Simulation summary

GaInO₄Zn (P2/m), Ir dopant on a Ga site, Ga and Zn ordered in rows, charge +3, spin 1/2, about Cs symmetry, nucleus: In with 6 O at 2.12 to 2.31 Å, 3.71 Å from the atom with the most spin, mean of 2 alike; DD-PBE0 on HSE06 geometries (remark: the sign means little, as η is near 1); NQCC of ¹¹⁵In: 169 MHz
amorphous SiO₂ surface with an OH density of 4.1 nm⁻², reaction [C4H10O2Si]H* + HfCp(NMe2)3 → [C4H10O2Si]Hf(C5H5)(NMe2)2* + HNMe2 (HfCp(NMe2)3 = (cyclopentadienyl)tris(dimethylamido)hafnium) at a full inhibitor layer of butyltrihydroxysilane (bound by Si(nBu)(OH)3 + H* → SiC4H11O2* + H2O; 2.8 per nm²), 1.45 nm² cell; r²SCAN+rVV10 (remark: not checked against measurements; one patch of a glass that a learned potential made; the slab has a lower form); reaction energy with the products still adsorbed, referenced to the separated reactants: -1.76 eV; reaction energy from the separated reactants to the separated products: -1.16 eV
clean Ru(0001), reaction MoO2Cl2 → MoOCl2* + O* at a full inhibitor layer of bis(dimethylamino)dimethylsilane (bound by SiMe2(NMe2)2 → SiC6H17N2* + ½ H2; 1.9 per nm²), 1.57 nm² cell; optB88-vdW//r²SCAN+rVV10 (remark: not checked against measurements; the inhibitors move aside, over an unknown barrier; the top may be a constrained point on the way into the layer); apparent barrier (transition state vs. separated reactants): -0.84 eV; ΔETS = ETS(with inhibitor) − ETS(without inhibitor), best site on each surface: 1.63 eV
monoclinic HfO2 (P21/c), interstitial Ti, net spin 0 μB at charge +2 and 1 μB at charge +1; HISS (remark: the spin is unsure; a lower electronic state was found; such values missed their lab check); FWHM at 0 K of the luminescence from electron capture by a centre of charge +2: 0.51 eV
Si(111), with one H on each top Si atom, after adsorbing 1.7 HF per nm², removal of one surface atom as SiHF2(g), 1.15 nm² cell; rev-vdW-DF2//r²SCAN+rVV10 (remark: not checked against measurements; a rebuilt layer, which a real surface needn't reach; an upper bound); ΔE_removal at the most favorable site found, with any ligands drawn from the surface: 3.07 eV
a 6-atom Ir cluster on monolayer MoSe2, lowest form found, unreacted with the surface; rev-vdW-DF2 (remark: the same calculation in r2SCAN+rVV10 missed its lab check); E/atom above the bulk metal: 2.75 eV; per-atom atomization energy of the supported cluster, to free atoms and the bare surface: 4.96 eV; E_frag (3 + 3 atoms, fragments adsorbed): 4.35 eV
β-Si₃N₄(0001) with 6.0 × 10^14 cm⁻² NH₂ and 6.0 × 10^14 cm⁻² NH, etch step (*N)SiF3 + NH3(g) → *NH + SiF3(NH2)(g) (NH3 breaking the last Si-N back bond; once the site has reacted with 2 HF), 1.50 nm² cell; RPBE//r²SCAN+rVV10 (remark: r2SCAN+rVV10 missed its lab check on barriers; a higher saddle may lie on the way; the by-product is still bonded; the saddle covers only a later part of the step; the saddle covers only part of the step); ETS − E_products(ads): 0.76 eV
[AlMe2(OiPr)]2 adsorbed on hydroxylated α-Al2O3(0001), with 15.3 bridging OH per nm², coverage 0.73 per nm², intact; ωB97M-V//r²SCAN+rVV10 (remark: not checked against measurements); adsorption energy (negative if bound): -0.99 eV
Pt2Si (I4/mmm), Si vacancy; PBEsol + transition-state theory with r²SCAN vibrations (remark: the same calculation in r2SCAN missed its lab check on diffusion in compounds; a lower path may exist); log10 of the defect diffusion coefficient along the c axis in cm²/s at 300 °C: -33.1